DFT results

| Compound | Case | Functional | Remark | Result |
|---|---|---|---|---|
| clean W(110) | reaction MoCl5 → MoCl5* (between the inhibitors) at a full inhibitor layer of iodoethane (bound by EtI → C2H4* + I* + ½ H2; 2.7 per nm²), supercell area of 1.48 nm² | rev-vdW-DF2//r2SCAN+rVV10 | not checked against measurements; the inhibitors move aside, over an unknown barrier; the top may be a constrained point on the way into the layer | transition-state level, with the zero of energy at the separated reactants -1.23 eV |
| clean Cu(111) | reaction HfCp(NMe2)3 → Hf(C5H5)(NMe2)2* + NMe2* (HfCp(NMe2)3 = (cyclopentadienyl)tris(dimethylamido)hafnium) at a full inhibitor layer of hexafluoroacetylacetone (enol) (bound by Hhfac → C5HO2F6* + ½ H2; 2.7 per nm²), supercell area of 1.48 nm² | rev-vdW-DF2//r2SCAN+rVV10 | not checked against measurements; from a constrained structure, not a true saddle; the inhibitors move aside, over an unknown barrier | transition-state level, with the zero of energy at the separated reactants 2.39 eV; E_TS − E_IS, with the adsorbed state as initial state (IS) 2.92 eV; transition-state energy difference between the inhibited and uninhibited surfaces (inhibited − uninhibited, each at its best site) 2.58 eV |
| low-cristobalite SiO₂(101) carrying 4.9 surface-bound NH₂ species per nm² | reaction NH2* + aniline → NHPh* + NH3, supercell area of 1.63 nm² | ωB97M-V//r2SCAN+rVV10 with a CCSD(T) cluster correction | r2SCAN+rVV10 missed its lab check on barriers; the slab has a lower form; the surface is metastable, as it has a lower form | transition-state level, with the zero of energy at the separated reactants 0.99 eV |
| clean Ru(0001) | reaction RuO4 → RuO3* + O* at a full inhibitor layer of hexanethiol (bound by HexSH → C6H13S* + ½ H2; 5.7 per nm²), supercell area of 1.57 nm² | optB88-vdW//r2SCAN+rVV10 | not checked against measurements; other bonds change too; the inhibitors move aside, over an unknown barrier; the top may be a constrained point on the way into the layer | transition-state level, with the zero of energy at the separated reactants 0.13 eV; transition-state energy difference between the inhibited and uninhibited surfaces (inhibited − uninhibited, each at its best site) 4.69 eV |
| non-crystalline Al₂O₃ with 7.2 surface OH groups per square nanometer | reaction O-H* + WCl5 → O-WCl4* + HCl at a full inhibitor layer of aniline (bound by aniline + OH* → C6H6N* + H2O; 4.5 per nm²), less one molecule per cell,, supercell area of 1.11 nm² | rev-vdW-DF2//r2SCAN+rVV10 | not checked against measurements; a surface atom is drawn up, over an unknown barrier; an unconfirmed saddle; one patch of a glass that a learned potential made; the slab has a lower form | transition-state level, with the zero of energy at the separated reactants 1.22 eV; E_TS − E_IS, with the adsorbed state as initial state (IS) 1.78 eV; transition-state energy difference between the inhibited and uninhibited surfaces (inhibited − uninhibited, each at its best site) 2.43 eV |
| bare Pt(111) | reaction Hf(NMe2)4 → Hf(NMe2)3* + NMe2* (Hf(NMe2)4 = tetrakis(dimethylamido)hafnium) at a full inhibitor layer of butanethiol (bound by BuSH → C4H9S* + ½ H2; 5.4 per nm²), 1.67 nm² cell | r2SCAN+rVV10 | not checked against measurements; a surface atom is drawn up, over an unknown barrier; from a constrained structure, not a true saddle | transition-state level, with the zero of energy at the separated reactants 2.97 eV; E_TS − E_IS, with the adsorbed state as initial state (IS) 3.60 eV; transition-state energy difference between the inhibited and uninhibited surfaces (inhibited − uninhibited, each at its best site) 6.36 eV |
| clean Mo(110) | reaction Mo(MeCp)(CO)2(NO) → O* + C8H7MoNO2* (Mo(MeCp)(CO)2(NO) = dicarbonyl(methylcyclopentadienyl)(nitrosyl)molybdenum) at a full inhibitor layer of butanethiol (bound by BuSH → C4H9S* + ½ H2; 5.9 per nm²), less one molecule per cell,, supercell area of 1.54 nm² | optB88-vdW//r2SCAN+rVV10 | not checked against measurements; the inhibitors move aside, over an unknown barrier; the top may be a constrained point on the way into the layer | transition-state level, with the zero of energy at the separated reactants 0.54 eV; transition-state energy difference between the inhibited and uninhibited surfaces (inhibited − uninhibited, each at its best site) 6.52 eV |
| amorphous MoO₃ surface bearing 4.1 OH groups per square nanometer, a model of the native oxide on Mo metal | reaction Ru(dmpd)2 → Ru(dmpd)* + dmpd* (Ru(dmpd)2 = bis(2,4-dimethylpentadienyl)ruthenium), supercell area of 1.46 nm² | rev-vdW-DF2//r2SCAN+rVV10 | r2SCAN+rVV10 missed its lab check on barriers; from a constrained structure, not a true saddle; one patch of a glass that a learned potential made | transition-state level, with the zero of energy at the separated reactants 0.99 eV |
| non-crystalline HfO₂ with 6.7 surface OH groups per square nanometer | reaction O-H* + HfCp2Me2 → O-Hf(C5H5)2Me* + CH4 (HfCp2Me2 = bis(cyclopentadienyl)dimethylhafnium) at a full inhibitor layer of (dimethylamino)trimethylsilane (bound by SiMe3(NMe2) + H* → SiC3H9* + C2H7N; 2.5 per nm²), supercell area of 1.19 nm² | HSE06-D3(BJ)//r2SCAN+rVV10 | not checked against measurements; one patch of a glass that a learned potential made | transition-state level, with the zero of energy at the separated reactants 1.35 eV; E_TS − E_IS, with the adsorbed state as initial state (IS) 2.22 eV; transition-state energy difference between the inhibited and uninhibited surfaces (inhibited − uninhibited, each at its best site) 1.83 eV; ΔE_r for forming the adsorbed products from the non-interacting reactants -0.86 eV; reaction energy from the separated reactants to the separated products -0.70 eV |
| bare TiN(100) | reaction ZrCl4 → ZrCl3* + Cl* at a full inhibitor layer of butanethiol (bound by BuSH → C4H9S* + ½ H2; 5.6 per nm²), less one molecule per cell,, 1.78 nm² cell | r2SCAN+rVV10 | not checked against measurements; an unconfirmed saddle; the inhibitors move aside, over an unknown barrier; the reference layer relaxed to a lower form | transition-state level, with the zero of energy at the separated reactants 0.72 eV; transition-state energy difference between the inhibited and uninhibited surfaces (inhibited − uninhibited, each at its best site) 3.09 eV |
| amorphous Si₃N₄, surface groups: 4.3 NH₂/nm² + 4.3 NH/nm² | reaction N-H* + HfCp(NMe2)3 → N-Hf(C5H5)(NMe2)2* + HNMe2 (HfCp(NMe2)3 = (cyclopentadienyl)tris(dimethylamido)hafnium) at a full inhibitor layer of trichloro(propyl)silane (bound by Si(nPr)Cl3 + H* → SiC3H7Cl2* + HCl; 2.6 per nm²), supercell area of 1.16 nm² | ωB97M-V//r2SCAN+rVV10 | not checked against measurements; from a constrained structure, not a true saddle; its edge-sharing tetrahedra may be unusually reactive; one patch of a glass that a learned potential made; the slab has a lower form | transition-state level, with the zero of energy at the separated reactants 2.29 eV; E_TS − E_IS, with the adsorbed state as initial state (IS) 3.23 eV; transition-state energy difference between the inhibited and uninhibited surfaces (inhibited − uninhibited, each at its best site) 2.83 eV |
| non-crystalline TiO₂ with 4.1 surface OH groups per square nanometer | reaction O-[C4H12NSi]* + MoO2Cl2 → O-MoOCl2(O[C4H12NSi])* at a full inhibitor layer of bis(dimethylamino)dimethylsilane (bound by SiMe2(NMe2)2 + H* → SiC4H12N* + C2H7N; 2.0 per nm²), less one molecule per cell,, supercell area of 1.46 nm² | rev-vdW-DF2//r2SCAN+rVV10 | not checked against measurements; one patch of a glass that a learned potential made | transition-state level, with the zero of energy at the separated reactants 0.01 eV; E_TS − E_IS, with the adsorbed state as initial state (IS) 0.84 eV; ΔE_r for forming the adsorbed products from the non-interacting reactants -0.95 eV |
| amorphous organosilicate dielectric (SiCOH) with a CH₂ bridge fraction of 0.25 (model composition Si₃₂C₁₆O₄₈H₃₂) | reaction Si-C + HF → Si-F + H-C of one molecule with one Si-C bond, site selected as typical, Si–C distance 1.85 Å, first shell of 2 O and 2 C for the attacked Si, 2 H and 2 Si for the leaving C, Si–C–neighbor angles 105°, 109°, 118° | r2SCAN+rVV10 | barely checked against measurements; the glass is a bond-switching model; probably about 0.2 eV too low, to judge by coupled cluster on molecules | transition-state energy relative to the gas-phase molecule and pristine glass 1.50 eV; E_act with respect to the molecule's most favorable state next to the bond 2.06 eV |
| hydroxylated m-ZrO₂(1̄11), bridging OH coverage 4.5 nm⁻² | reaction O-[C3H9Si]* + MoCl5 → O-MoCl4* + [C3H9Si]Cl at a full inhibitor layer of (dimethylamino)trimethylsilane (bound by SiMe3(NMe2) + H* → SiC3H9* + C2H7N; 3.0 per nm²), supercell area of 1.33 nm² | r2SCAN+rVV10 | not checked against measurements; a higher saddle may lie on the way; a surface atom is drawn up, over an unknown barrier; an unconfirmed saddle; other bonds change too | transition-state level, with the zero of energy at the separated reactants 0.20 eV; E_TS − E_IS, with the adsorbed state as initial state (IS) 0.62 eV |
| amorphous Sc2O3 | reaction Sc-O + H2O → Sc-OH + H-O of one molecule with one Sc-O bond, mean over 2 typical bonds | r2SCAN+rVV10 | barely checked against measurements; a learned potential made the glass; probably about 0.2 eV too low, to judge by coupled cluster on molecules; the search is unsure in glasses with a metal; many such bonds gave no path; the molecule may have easier ways to react; at some sites the attacked bond doesn't fully break; at some sites a higher saddle may lie on the way | transition-state energy relative to the gas-phase molecule and pristine glass 1.60 eV |
| Si₃₆N₂₂C₂₈H₅₄ model of a-SiCN:H at 39 at% H | reaction Si-N + HCl → Si-Cl + H-N of one molecule with one Si-N bond, at one 1.79 Å bond picked for a low product and as typical, with the attacked Si bonded to 4 N, and the leaving N to 3 Si at angles of 112° and 127° to the bond | r2SCAN on r2SCAN+rVV10 geometries | barely checked against measurements; the glass is a bond-switching model; probably about 0.2 eV too low, to judge by coupled cluster on molecules; the highest of 3 saddles; a higher saddle may lie on the way | transition-state energy relative to the gas-phase molecule and pristine glass 0.69 eV; E_act with respect to the molecule's most favorable state next to the bond 0.81 eV |